Sr₂AlAsO₆ [Fm3̄m] by SCAN0 -> computed band-gap energy 4.8 eV